Simulation summary

## C at the Σ7 (111) twist grain boundary in fcc Cu, interstitial solute, areal density 0.86 nm⁻²
LAK + Landauer transport results
remark: the same calculation in r2SCAN missed its lab check on pure metals' clean boundaries; the solute changed the boundary's structure; may not be converged
specific resistance added to the clean boundary's: 0.071 fΩ m²
specific resistance: 0.176 fΩ m²
mean electron reflection probability: 16.4 %
Landauer conductance per area: 0.9330 ×10¹⁵ S/m²

## N interstitial at the Σ5 (210)[001] symmetric tilt GB of CsCl-structured RuAl, boundary loaded with 2.51 solute atoms per nm²
PBEsol + Landauer transport results
remark: the same calculation in r2SCAN missed its lab check on pure metals' clean boundaries; may not be converged
specific resistance added to the clean boundary's: 0.53 fΩ m²
specific resistance: 2.22 fΩ m²
mean electron reflection probability: 74.9 %
Landauer conductance per area: 0.3366 ×10¹⁵ S/m²

## Σ5 (210)[001] symmetric tilt grain boundary of Cu3Au-type Al3Sc with substitutional Zn on Al sites, boundary loaded with 2.68 solute atoms per nm²
PBEsol + Landauer transport results
remark: the same calculation in r2SCAN missed its lab check on pure metals' clean boundaries; may not be converged
specific resistance added to the clean boundary's: 0.3 fΩ m²
specific resistance: 1.78 fΩ m²
mean electron reflection probability: 50.8 %
Landauer conductance per area: 0.2847 ×10¹⁵ S/m²

## Mo guest atoms at the symmetric (11-22)[1-100] tilt boundary of hcp Ru, replacing Ru, 1.06 solute atoms per nm²
LAK + Landauer transport results
remark: the same calculation in r2SCAN missed its lab check on pure metals' clean boundaries; may not be converged
specific resistance added to the clean boundary's: 0.034 fΩ m²
specific resistance: 0.427 fΩ m²
mean electron reflection probability: 41.9 %
Landauer conductance per area: 0.9799 ×10¹⁵ S/m²

## S impurity in the coherent twin boundary (Σ3 [1-10](111) symmetric tilt) of FCC Ir, replacing Ir, 3.12 solute atoms per nm²
LAK + Landauer transport results
remark: the same calculation in r2SCAN missed its lab check on pure metals' clean boundaries; may not be converged
specific resistance added to the clean boundary's: 0.312 fΩ m²
specific resistance: 0.412 fΩ m²
mean electron reflection probability: 43.3 %
Landauer conductance per area: 1.052 ×10¹⁵ S/m²

## interstitial-O-containing asymmetric Σ27 GB in bcc Mo, planes (1 -4 1)/(-11 -4 5), misorientation angle 35.4°, 87 sites prescreened with a machine-learned potential, this one at rank 55 from the most stable, 0.79 solute atoms per square nanometre
LAK + Landauer transport results
remark: the same calculation in r2SCAN missed its lab check on pure metals' clean boundaries; the solute changed the boundary's structure
specific resistance added to the clean boundary's: 0.071 fΩ m²
specific resistance: 1.07 fΩ m²
mean electron reflection probability (incident from the (1 -4 1) grain): 56.0 %
mean electron reflection probability (incident from the (-11 -4 5) grain): 55.2 %
Landauer conductance per area: 0.5214 ×10¹⁵ S/m²

## fcc Rh Σ3(112)[1-10] symmetric tilt GB with Al solute, replacing Rh, 5.65 solute atoms per nm²
PBEsol + Landauer transport results
remark: the same calculation in r2SCAN missed its lab check on pure metals' clean boundaries; may not be converged
specific resistance added to the clean boundary's: 0.199 fΩ m²
specific resistance: 0.584 fΩ m²
mean electron reflection probability: 57.3 %
Landauer conductance per area: 0.9810 ×10¹⁵ S/m²

## Si substituting for Co at the Σ5 (310)[001] symmetric tilt grain boundary in fluorite CoSi2, boundary loaded with 1.12 solute atoms per nm²
r2SCAN + Landauer transport results
remark: this method missed its lab check on pure metals' clean boundaries; a lower structure may exist; may not be converged
specific resistance added to the clean boundary's: 0.34 fΩ m²
specific resistance: 2.70 fΩ m²
mean electron reflection probability: 68.2 %
Landauer conductance per area: 0.2531 ×10¹⁵ S/m²

## Mo substituting for Ni at the Σ3 (112)[1-10] symmetric tilt grain boundary in CsCl-type NiAl, boundary loaded with 4.98 solute atoms per nm²
PBEsol + Landauer transport results
remark: the same calculation in r2SCAN missed its lab check on pure metals' clean boundaries; may not be converged
specific resistance added to the clean boundary's: 0.807 fΩ m²
specific resistance: 1.09 fΩ m²
mean electron reflection probability: 53.3 %
Landauer conductance per area: 0.4904 ×10¹⁵ S/m²

## W substituting for Mo at the (112)[1-10] symmetric tilt grain boundary in C11b MoSi2, 1.22 solute atoms per nm²
r2SCAN + Landauer transport results
remark: this method missed its lab check on pure metals' clean boundaries; the solute hardly binds there; the solute's site lies off the boundary plane; may not be converged; sensitive to the cell, as the crystal has few channels
specific resistance added to the clean boundary's: -0.2 fΩ m²
specific resistance: 14.7 fΩ m²
mean electron reflection probability: 65.6 %
Landauer conductance per area: 0.04468 ×10¹⁵ S/m²

## substitutional Mo on Al sites at the θ-CuAl2 (101)[010] symmetric tilt boundary, boundary loaded with 1.08 solute atoms per nm²
r2SCAN + Landauer transport results
remark: this method missed its lab check on pure metals' clean boundaries; a lower structure of the clean boundary exists; may not be converged
specific resistance added to the clean boundary's: 0.193 fΩ m²
specific resistance: 0.862 fΩ m²
mean electron reflection probability: 45.7 %
Landauer conductance per area: 0.5304 ×10¹⁵ S/m²

## P-for-Si substitution at the (113) twin boundary of C54-TiSi2, 2.79 solute atoms per square nanometre, a-axis shortest, c-axis longest
PBEsol + Landauer transport results
remark: the same calculation in r2SCAN missed its lab check on pure metals' clean boundaries; may not be converged
specific resistance added to the clean boundary's: 0.31 fΩ m²
specific resistance: 1.97 fΩ m²
mean electron reflection probability: 54.1 %
Landauer conductance per area: 0.2754 ×10¹⁵ S/m²